| crystal | symmetry | case | functional | remark | defect formation enthalpy ΔHf [eV] |
|---|---|---|---|---|---|
| monoclinic Sr2Bi2O2Te3 | C2/m | neutral Te vacancy (V(Te)) (4-fold site), 27-atom supercell, referenced to the pure elements | BEEF-vdW | doubtful: it includes the strain energy of another functional's geometry | 1.58 |
| monoclinic SnGe5Si8 | Cm | neutral Sn antisite on the Ge site (Sn(Ge)) (next to 1 Ge, 1 Si and 2 Sn), 28-atom supercell, referenced to the pure elements | PET-OMat-S (machine-learned potential) | - | 0.55 |
| monoclinic TiNbWAl9 | Cm | neutral Al vacancy (V(Al)) (next to 8 Al, 1 Nb and 3 Ti), 36-atom supercell, referenced to the pure elements | PET-OMat-S (machine-learned potential) | - | 2.06 |
| trigonal CsCdVCl6 | P312 | neutral interstitial Cl (Cl(i)), 27-atom supercell, referenced to the pure elements | r2SCAN | doubtful: the cells may be in different spin or electronic states, so their differences needn't come from the stated change | -0.51 |